Simulation summary

Crystal	Space group	Case	Functional	Remark	Result
α-Al4SiC4	-	[11-20] axis strained by +2.25%, remaining dimensions unchanged	DFT (r2SCAN)	-	energy difference ΔE with respect to the unstrained lattice 6.444 meV per atom; longitudinal stress in uniaxial tension (+) or compression (−) 7.999 GPa
Tl2Pb2S3	C2/m	ε_biax = +1% in the (001) plane	rVV10	-	energy difference ΔE with respect to the unstrained lattice 1.107 meV per atom; direction-averaged in-plane stress σip (positive for tension) 0.624 GPa
wurtzite ZnTe	-	[0001], [1-100] shear strain component = +3.38%	DFT (r2SCAN)	-	energy difference ΔE with respect to the unstrained lattice 2.131 meV per atom; shear stress τ 0.703 GPa
ordered Mg0.75Cd0.25S	P-43m	[001] axis strained by -2.25%, remaining dimensions unchanged	DFT-PBEsol	-	energy difference ΔE with respect to the unstrained lattice 2.870 meV per atom; longitudinal stress in uniaxial tension (+) or compression (−) -1.644 GPa
GeS2	Fdd2	[010] axis strained by +1.6%, remaining dimensions unchanged	PET-OMAD-S (machine-learned potential)	-	energy difference ΔE with respect to the unstrained lattice 1.054 meV per atom; longitudinal stress in uniaxial tension (+) or compression (−) 0.753 GPa
chalcopyrite CuInS2	I-42d	+3% biaxial strain in the (001) plane, other dimensions held	DFT (r2SCAN)	-	energy difference ΔE with respect to the unstrained lattice 17.32 meV per atom; direction-averaged in-plane stress σip (positive for tension) 4.068 GPa
BaHBrCl	Pm	ε_biax = +0.5% in the (001) plane	r2SCAN+D4	-	energy difference ΔE with respect to the unstrained lattice 0.193 meV per atom; direction-averaged in-plane stress σip (positive for tension) 0.223 GPa
ordered Ge0.5SiSn0.5C	P3m1	[1-100], [11-20] shear strain component = +3.6%	PET-MAD-S 1.6 (machine-learned potential)	-	energy difference ΔE with respect to the unstrained lattice 4.470 meV per atom; shear stress τ 2.604 GPa
wurtzite BeTe	-	ε_biax = +2.4% in the (0001) plane	GFN1-xTB (tight binding)	-	energy difference ΔE with respect to the unstrained lattice 15.85 meV per atom; direction-averaged in-plane stress σip (positive for tension) 4.744 GPa
K3In2Br5	I4/mmm	+2.25% shear strain between [110] and [001]	BLYP	-	energy difference ΔE with respect to the unstrained lattice 0.330 meV per atom; shear stress τ 0.120 GPa
ordered AlTlS0.5Se1.5	P3m1	ε_biax = -3% in the (0001) plane, all other strains zero	PET-OMat-S (machine-learned potential)	-	energy difference ΔE with respect to the unstrained lattice 16.84 meV per atom; direction-averaged in-plane stress σip (positive for tension) -4.110 GPa
Y5InN6	P2/m	+2.4% biaxial strain in the (010) plane	r2SCAN+D3(BJ)	-	energy difference ΔE with respect to the unstrained lattice 18.19 meV per atom; direction-averaged in-plane stress σip (positive for tension) 8.277 GPa
LaCu2InO4	P-3m1	ε_biax = +1.5% in the (0001) plane	AM05	-	energy difference ΔE with respect to the unstrained lattice 2.978 meV per atom; direction-averaged in-plane stress σip (positive for tension) 2.158 GPa
double perovskite Sr2AlTaO6	-	ε_biax = +2% in the (110) plane	DFT-PBEsol	-	energy difference ΔE with respect to the unstrained lattice 10.55 meV per atom; direction-averaged in-plane stress σip (positive for tension) 6.965 GPa
Bi2S3	R-3c	uniaxial [0001] strain of +1.6%	DFT-PBEsol	-	energy difference ΔE with respect to the unstrained lattice 0.579 meV per atom; longitudinal stress in uniaxial tension (+) or compression (−) 0.437 GPa
LiHg2AlSe4	I-4	+3% biaxial strain in the (110) plane	DFT (r2SCAN)	-	energy difference ΔE with respect to the unstrained lattice 11.45 meV per atom; direction-averaged in-plane stress σip (positive for tension) 2.298 GPa
HfW2O8	P-3m1	ε_biax = +1.6% in the (0001) plane	rVV10	doubtful: it relaxed to a cell whose proportions differ from the given one's by over 8%	energy difference ΔE with respect to the unstrained lattice 1.975 meV per atom; direction-averaged in-plane stress σip (positive for tension) 1.163 GPa
BeZnS2	P3m1	uniaxial [1-100] strain of -1%	WC	-	energy difference ΔE with respect to the unstrained lattice 0.688 meV per atom; longitudinal stress in uniaxial tension (+) or compression (−) -1.155 GPa
wurtzite-kesterite Ag2ZnSnS4	-	ε_biax = +0.75% in the (001) plane	PET-MAD-S 1.6 (machine-learned potential)	-	energy difference ΔE with respect to the unstrained lattice 0.634 meV per atom; direction-averaged in-plane stress σip (positive for tension) 0.569 GPa
BaScSiF	P4/nmm	ε_biax = +1.5% in the (100) plane, all other strains zero	DFT-PBEsol	-	energy difference ΔE with respect to the unstrained lattice 3.397 meV per atom; direction-averaged in-plane stress σip (positive for tension) 1.449 GPa
ordered Cd0.75Hg0.25SbAs	R3m	ε_biax = +1.5% in the (0001) plane	hybrid DFT (HSE06)	doubtful	energy difference ΔE with respect to the unstrained lattice 2.511 meV per atom
LiAlI4	I-4	-0.5% biaxial strain in the (100) plane	r2SCAN+D3(BJ)-ATM	-	energy difference ΔE with respect to the unstrained lattice 0.108 meV per atom; direction-averaged in-plane stress σip (positive for tension) -0.089 GPa
BeO	P42/mnm	uniaxial [001] strain of -1%	DFT (r2SCAN)	-	energy difference ΔE with respect to the unstrained lattice 1.063 meV per atom; longitudinal stress in uniaxial tension (+) or compression (−) -4.432 GPa
GaAl3N3P	Cm	+3% biaxial strain in the (010) plane	HISS	-	energy difference ΔE with respect to the unstrained lattice 23.36 meV per atom; direction-averaged in-plane stress σip (positive for tension) 9.558 GPa
ordered In0.75Ga0.25Se0.25S0.75	Pm	ε_biax = -1% in the (001) plane	DFT (r2SCAN)	-	energy difference ΔE with respect to the unstrained lattice 0.871 meV per atom; direction-averaged in-plane stress σip (positive for tension) -0.571 GPa
Ag2CuAsTe4	I-4	ε_biax = +2% in the (110) plane, all other strains zero	HISS	-	energy difference ΔE with respect to the unstrained lattice 7.351 meV per atom; direction-averaged in-plane stress σip (positive for tension) 1.891 GPa
In2BP3	I-4m2	ε_biax = -3.6% in the (001) plane	AM05	-	energy difference ΔE with respect to the unstrained lattice 22.44 meV per atom; direction-averaged in-plane stress σip (positive for tension) -5.175 GPa
ordered In0.5Al0.5Sb	P3m1	ε_biax = -2.25% in the (0001) plane, all other strains zero	r2SCAN+rVV10	-	energy difference ΔE with respect to the unstrained lattice 13.37 meV per atom; direction-averaged in-plane stress σip (positive for tension) -3.099 GPa
Ac2Lu2Te5S	Cm	-0.8% biaxial strain in the (010) plane	DFT-PBEsol	-	energy difference ΔE with respect to the unstrained lattice 1.265 meV per atom; direction-averaged in-plane stress σip (positive for tension) -0.811 GPa
gray Se	-	[0001], [1-100] shear strain component = +2.25%	rev-vdW-DF2	-	energy difference ΔE with respect to the unstrained lattice 1.164 meV per atom; shear stress τ 0.662 GPa
cubic BaZrO3	Pm-3m	[110], [001] shear strain component = +4.5%	DFT (LDA)	-	energy difference ΔE with respect to the unstrained lattice 7.921 meV per atom; shear stress τ 3.934 GPa
MgV2S6	C2/m	-3% biaxial strain in the (001) plane	DFT (r2SCAN)	-	energy difference ΔE with respect to the unstrained lattice 8.633 meV per atom; direction-averaged in-plane stress σip (positive for tension) -2.017 GPa